- BrClK$_2$ in #166, +0.75% equibiaxial strain in (0001): HSE06@PBE calculated E$_g$ 5.82 eV
- Mo$_2$S$_3$Se in #164, shear strain of +1.5% between the [1$\bar{1}$00] and [11$\bar{2}$0] directions: PBE+D3(BJ) directionally averaged hole effective mass (harmonic mean) 0.850 m_e, E$_{strain}$ 1.056 meV per atom, shear stress τ 1.260 GPa
- Si$_4$Sn in #8, +1.2% equibiaxial strain in (001): MACE-MPA-0 (machine-learned potential) E$_{strain}$ 2.913 meV per atom, average in-plane stress (σ$_{xx}$ + σ$_{yy}$)/2 (tensile > 0) 1.673 GPa
- Ge$_7$Si in #25, -1.5% equibiaxial strain in (100): HSE06 (remark: doubtful: the step to a band edge, which was taken from another method's bands, may not hold here) calculated lowest direct bandgap 0.948 eV
- C$_8$Si$_7$Sn in #8, [001] axis strained uniaxially by -3%: GFN1-xTB (tight binding) calculated lowest direct bandgap 2.312 eV
- rock-salt LaP in Fm-3m, -2.4% biaxial strain in the (001) plane: PW91+SOC calculated E$_g$ 0.00 eV
- MgZn3S4 in Pm: PBEsol lattice parameter along the a axis 6.277 Å, unit cell dimension b 3.833 Å, c-axis lattice parameter 6.661 Å, ρ 3.612 g/cm^3, mean NN distance 2.331 Å, conventional-cell β 90.04 deg
- NiAs-type AlP in P63/mmc, +0.5% biaxial strain in the (0001) plane: PBEsol lattice parameter along the a axis 3.588 Å, c-axis lattice parameter 5.742 Å, ρ 3.007 g/cm^3, mean NN distance 2.520 Å, min. P–1NN distance 2.520 Å, maximum first-shell P–neighbour separation r$_{max}$ 2.520 Å; vs measured: unstrained AlP (cubic, F-43m): density 2.4 g/cm³ (300 K)
- C$_4$CoSc$_3$ in #71: r2SCAN maximum first-shell Sc–neighbour separation r$_{max}$ 2.379 Å
- cubic Cs₂LiIrC₆N₆ in #225, biaxial ε∥ = +3.6%, (001) plane: HSE06@PBE calculated lowest direct bandgap 6.893 eV
- zinc-blende InP in F-43m, +3% biaxial strain in the (001) plane: Vashishta (force field) lowest optical phonon frequency at Γ (imaginary shown as negative) 294.9 cm⁻¹
- AsCu$_2$PPb in #99, at 2 GPa: PBE cell volume per atom 20.7 Å^3/atom